Simulation summary

## Ti3AgS6(11-20) surface (space group R-3), 5.8 Å film
DFT-HSE06 results
remark: doubtful: it includes the strain energy of another functional's geometry
E_surf: 0.51 J/m2

## HfTaAu (space group P4/nmm), (100) surface, 10.3 Å film
r2SCAN+SOC results
remark: doubtful: it includes the strain energy of another functional's geometry
E_surf: 2.33 J/m2

## Ca5Au4In (space group P4/mmm), (101) surface, 10.5 Å film
DFT-HSE06 results
remark: doubtful: it includes the strain energy of another functional's geometry
E_surf: 0.86 J/m2

## Ba2As(100) surface (space group I4/mmm), 4.9 Å film
PET-OMAD-S (machine-learned potential) results
E_surf: 0.09 J/m2

## Eu2CN2Cl2 (space group C2/m), (010) surface, 10.3 Å film
HSE12 results
remark: doubtful: it includes the strain energy of another functional's geometry
E_surf: 0.42 J/m2

## SrMgIn3(100) surface (space group I-4m2), 4.7 Å film
DFT-r2SCAN results
E_surf: 0.71 J/m2

## SrRuAgP(100) surface (space group P4/nmm), 4.0 Å film
MACE-MPA-0 (machine-learned potential) results
E_surf: 0.88 J/m2

## LaZnAs2 (space group P4/nmm), (100) surface, 8.1 Å film
DFT-PBEsol results
E_surf: 0.67 J/m2